{"formula": "ordered SrZr0.5Hf0.5O3", "sg": "P4/mmm", "case": "constrained to the Ba2ZrHfO6 lattice", "xc": "PBE", "mean nearest-neighbor separation [angstrom]": 2.274, "average Sr-site bond length (12 nearest neighbors) [angstrom]": 2.977}
{"formula": "galena (lead sulphide)", "case": "initialized in the R3m phase", "xc": "PBEsol", "Poisson's ratio (Hill)": 0.269, "polycrystalline P-wave velocity [km s⁻¹]": 3.676, "polycrystalline transverse sound velocity [km s⁻¹]": 2.067, "Debye temperature Θ_D from the average sound velocity [K]": 232.1, "measured": "Poisson's ratio = 0.28 (galena, isotropic mean value for mineral), longitudinal speed of sound = 4080 m/s (cubic, 298 K), transverse speed of sound = 1900 m/s (300 K, ultrasonic pulse-echo), Debye temperature = 227 K (200 K, calorimetric)"}